r2SCAN + spin-orbit coupling gives p-type carriers in Hf2ZrSe6 in C2/m, No. 12 (remark: The undoped crystal's own electrons and holes change the coefficient by 10 μV/K or more up to 10¹⁸ per cm³ at 600 K and up to 10¹⁹ at 900 K, and the second set's often at heavier doping and lower temperature too. Those values hang on the gap, and on giving electrons and holes the same relaxation time. r2SCAN usually makes a gap too narrow. HSE06 gives these bands a gap of 0.77 eV) a highest power factor over relaxation time (300 K) of 6.4 ×10¹⁰ W/(m K² s), a highest power factor over relaxation time (600 K) of 20 ×10¹⁰ W/(m K² s) and a highest power factor over relaxation time (900 K) of 34 ×10¹⁰ W/(m K² s).
r2SCAN+rVV10 gives BaSeS2 in P-42_1m, No. 113 an isochoric specific heat at 298 K of 0.332 J/(g K).
r²SCAN predicts that Rb4CuSi2O7 in P-1, No. 2 has an isochoric specific heat at 298 K of 0.468 J/(g K).
r2SCAN + spin-orbit coupling predicts that electrons in the conduction band of double perovskite Cs2NaSmCl6 has a highest power factor over relaxation time (300 K) of 12 ×10¹⁰ W/(m K² s), a highest power factor over relaxation time (600 K) of 24 ×10¹⁰ W/(m K² s) and a highest power factor over relaxation time (900 K) of 28 ×10¹⁰ W/(m K² s).
r2SCAN+U and PBEsol+U gives UV3O10 in P-1, No. 2 an electronic permittivity of 7.33, an ionic permittivity of 45.8, a refractive index of 2.71, a birefringence of 0.370, a reflectance below the gap of 0.212 and an electronic polarisability of 27.6 Å³ per formula unit.
r²SCAN gives ZnHfN2 in I-42d, No. 122 a largest Pockels coefficient of 3.76 pm/V, a largest n3r of 58.8 pm/V and a largest n3r over the permittivity along the field of 5.16 pm/V.
r2SCAN + spin-orbit coupling gives YbAuSb in P6_3mc, No. 186 (remark: The undoped crystal's own electrons and holes change the coefficient by 10 μV/K or more up to 10²¹ per cm³ at 300 K, up to 10²¹ at 600 K and up to 10²¹ at 900 K, and the second set's often at heavier doping and lower temperature too. Those values, of which some even have their sign reversed, hang on the overlap, and on giving electrons and holes the same relaxation time. r2SCAN can close a real gap) a undoped Seebeck coefficient (a, 300 K) of -67 μV/K, a undoped Seebeck coefficient (a, 600 K) of -103 μV/K, a undoped Seebeck coefficient (a, 900 K) of -103 μV/K, a undoped Seebeck coefficient (c, 300 K) of -35 μV/K, a undoped Seebeck coefficient (c, 600 K) of -94 μV/K and a undoped Seebeck coefficient (c, 900 K) of -122 μV/K.
r2SCAN+rVV10 predicts that Au(AsF6)2 in P-1, No. 2 (remark: without LO-TO splitting) has a highest zone-center phonon frequency of 763 cm⁻¹.